Compound, Case, Method, Remark, Result
first transition state in the aqueous cleavage of the Si-N bond of Si(NH2)2(OH)-N(SiH3)2 (a cluster model of silicon nitride) by two HF, "3 further explicit waters, etchant at 1 mol/L, its parts already together, associative path; at this point: Si-F forms and H transfer", B3LYP-D4/C-PCM, -, r(Si–N_leaving) 1.720 angstrom; magnitude of the unstable-mode frequency 150 1/cm; Si-F distance (forming bond) 2.345 angstrom; bond angle between the attacking and departing groups 85 degrees
the second intermediate in the aqueous cleavage of the Si-N bond of SiCl(OH)2-NHSiH3 (a cluster model of nitride with leftover Cl) by two HF, "3 further explicit waters, etchant at 1 mol/L, its parts already together, associative path; at this point: adduct", B3LYP-D4/C-PCM, -, "r(Si–N_leaving) 1.898 angstrom; Si–F bond distance (new bond) 1.628 angstrom; ∠(new bond, bond to LG) 90 degrees"
third transition state in the aqueous cleavage of the Si-N bond of SiF2-NH in the ring SiF2NH(SiH2NH)3 (a cluster model of silicon nitride) by HF, "3 further explicit waters, etchant at 1 mol/L, associative path; at this point: Si-O forms", B3LYP-D4/C-PCM, -, r(Si–N_leaving) 1.915 angstrom; magnitude of the unstable-mode frequency 76 1/cm; Si-O distance (forming bond) 2.493 angstrom; bond angle between the attacking and departing groups 75 degrees
the second transition state in the aqueous cleavage of the Si-N bond of Si(OSi(OH)3)(OH)2-NHSiH3 (a cluster model of nitride with silica on it) by water (helped by NH3), "3 further explicit waters, etchant at 1 mol/L, associative path; at this point: H transfer", B3LYP-D4/C-PCM, -, r(Si–N_leaving) 1.890 angstrom; magnitude of the unstable-mode frequency 1085 1/cm
the gas-phase silylation Mo(N(CH3)2)4 + Si2H6 → Mo(N(CH3)2)3(SiH3) + SiH3N(CH3)2, -, ωB97X-D3(BJ), -, r_Si–N (new bond in product 2) 1.72 angstrom; MBO(Si–N) for the new bond in the second product 1.11; Hirshfeld charge at the Si center of the second product 0.34 e
fourth transition state in the aqueous cleavage of the Si-N bond of Si(OH)2F-NHSiH3 (a cluster model of silicon nitride) by HF with H3PO4, "3 further explicit waters, etchant at 1 mol/L, its parts already together, associative path; at this point: Si-N breaks", B3LYP-D4/C-PCM, -, r(Si–N_leaving) 2.771 angstrom; magnitude of the unstable-mode frequency 40 1/cm
transition state (TS) of the gas-phase silylation Zr(N(CH3)2)4 + Si2H6 → Zr(N(CH3)2)3(SiH3) + SiH3N(CH3)2, on the singlet surface, ωB97X-D3(BJ), -, Si-N distance (forming bond) 1.86 angstrom; MBO(Si···N) for the bond being formed 0.75
the second transition state in the aqueous cleavage of the Si-N bond of Si(OSiH3)(NH2)2-NHSiH3 (a cluster model of silicon oxynitride) by H3PO4 with H3O⁺, "3 further explicit waters, etchant at 1 mol/L, its parts already together, associative path; at this point: Si-O forms", B3LYP-D4/C-PCM, -, r(Si–N_leaving) 1.748 angstrom; magnitude of the unstable-mode frequency 75 1/cm; Si-O distance (forming bond) 2.636 angstrom; bond angle between the attacking and departing groups 77 degrees
TS2 for Si–N bond cleavage in Si(OH)F2–NHSiH3 (silicon nitride cluster model) by H2PO4⁻ in water, "3 further explicit waters, etchant at 1 mol/L, associative path; at this point: H transfer", B3LYP-D4/C-PCM, -, r(Si–N_leaving) 1.802 angstrom; magnitude of the unstable-mode frequency 996 1/cm
second transition state in the aqueous cleavage of the Si-N bond of SiF2-NH in the ring SiF2NH(SiH2NH) (a cluster model of silicon nitride) by HF with H3O⁺, "3 further explicit waters, etchant at 1 mol/L, its parts already together, associative path; at this point: Si-N breaks", B3LYP-D4/C-PCM, a structure keeps a stray imaginary mode, r(Si–N_leaving) 2.510 angstrom; magnitude of the unstable-mode frequency 161 1/cm
first intermediate in the aqueous cleavage of the Si-N bond of SiCl(OH)2-NHSiH3 (a cluster model of nitride with leftover Cl) by HO2⁻ (keeping its O-O bond), "3 further explicit waters, etchant at 1 mol/L, associative path; at this point: adduct", B3LYP-D4/C-PCM, -, r(Si–N_leaving) 1.710 angstrom
the first transition state in the aqueous cleavage of the Si-N bond of Si(NH2)3-NH2 (a cluster model of silicon nitride) by water, "4 further explicit waters, in pure water, associative path; at this point: Si-O forms", B3LYP-D4/C-PCM, -, r(Si–N_leaving) 1.722 angstrom; magnitude of the unstable-mode frequency 112 1/cm; Si-O distance (forming bond) 2.585 angstrom; bond angle between the attacking and departing groups 79 degrees
intermediate II of the aqueous-phase acid hydrolysis of Si–N in SiF3–N(CH3)SiH3 (SiCN cluster) with H3O⁺, "3 further explicit waters, etchant at 1 mol/L, associative path; at this point: adduct", B3LYP-D4/C-PCM, -, "r(Si–N_leaving) 1.851 angstrom; Si–O bond distance (new bond) 1.698 angstrom; ∠(new bond, bond to LG) 115 degrees"
first transition state in the aqueous cleavage of the Si-N bond of SiH(OH)2-NHSiH3 (a cluster model of silicon nitride) by F⁻ with NH4⁺, "3 further explicit waters, etchant at 1 mol/L, its parts already together, associative path; at this point: Si-F forms", B3LYP-D4/C-PCM, -, r(Si–N_leaving) 1.739 angstrom; magnitude of the unstable-mode frequency 79 1/cm; Si-F distance (forming bond) 2.268 angstrom; bond angle between the attacking and departing groups 80 degrees
TS2 for Si–N bond cleavage in Si(OH)3–NH2 (silicon nitride cluster model) by OH⁻ in water, "2 further explicit waters, etchant at 1 mol/L, associative path; at this point: H transfer", B3LYP-D4/C-PCM, -, r(Si–N_leaving) 1.871 angstrom; magnitude of the unstable-mode frequency 1003 1/cm
second intermediate minimum along the reaction coordinate for Si–N scission by HF in the water-solvated silicon nitride model cluster SiF3-NHSi(NH2)3, "3 further explicit waters, etchant at 1 mol/L, associative path; at this point: adduct", B3LYP-D4/C-PCM, -, "r(Si–N_leaving) 1.791 angstrom; Si–O bond distance (new bond) 1.954 angstrom; ∠(new bond, bond to LG) 90 degrees"
fifth transition state in the aqueous cleavage of the Si-N bond of Si(NH2)2F-N(SiH3)2 (a cluster model of silicon nitride) by H3PO4 with H3O⁺, "3 further explicit waters, etchant at 1 mol/L, its parts already together, associative path; at this point: 2 H transfers", B3LYP-D4/C-PCM, -, r(Si–N_leaving) 1.862 angstrom; magnitude of the unstable-mode frequency 388 1/cm
second transition state in the aqueous cleavage of the Si-N bond of Si(OSiH3)2(NH2)-NHSiH3 (a cluster model of silicon oxynitride) by H2PO4⁻, "3 further explicit waters, etchant at 1 mol/L, associative path; at this point: H transfer", B3LYP-D4/C-PCM, -, r(Si–N_leaving) 1.873 angstrom; magnitude of the unstable-mode frequency 827 1/cm
the first intermediate in the aqueous cleavage of the Si-N bond of Si(OSiH3)2(NH2)-NHSiH3 (a cluster model of silicon oxynitride) by HO2⁻ (keeping its O-O bond), "3 further explicit waters, etchant at 1 mol/L, associative path; at this point: adduct", B3LYP-D4/C-PCM, -, r(Si–N_leaving) 1.735 angstrom
the fourth transition state in the aqueous cleavage of the Si-N bond of Si(NH2)2(OH)-NHSiH3 (a cluster model of silicon nitride) by acid hydrolysis with H3O⁺, "1 further explicit water, etchant at 1 mol/L, associative path; at this point: Si-N breaks", B3LYP-D4/C-PCM, -, r(Si–N_leaving) 2.859 angstrom; magnitude of the unstable-mode frequency 86 1/cm